First-principles data

N6 Nb3 Ti2 V1 [Cm] by DFT (PBE) -> net magnetic moment μ 0.03 μB per atom